First-principles data

crystal & symmetry & case & theory & remark & magnetic moment [μB per atom] & experimental value \\
\hline
Co₃Nb & Pm3̄m, #221 & in the NbRu₃ lattice & SCAN & - & 0.54 & unstrained Co3Nb (C15, Fd-3m): saturation moment per atom 0.128 μB \\
VCa₂TeO₆ & C2/m, #12 & - & GGA-PBE & - & 0.10 & - \\
Cr₂CaSrO₅ & Pmmm, #47 & - & r2SCAN+rVV10 & not the ground state & 0.58 & - \\
FeMnSr₂O₆ & P4/mmm, #123 & - & PBE+D2 & - & 0.68 & - \\
WVO₅ & Pmn2₁, #31 & FM spin arrangement & PBE+U & - & 0.14 & - \\
CrSiO₄ & Cmmm, #65 & - & GGA-PBEsol & - & 0.33 & - \\
TiCoCu2 & Pmmm & +0.75% uniaxial strain along [100] & GGA-PBE & - & 0.09 & - \\
CoSb₂O₆ & P4₂/mnm, #136 & - & GGA-PBE & - & 0.35 & - \\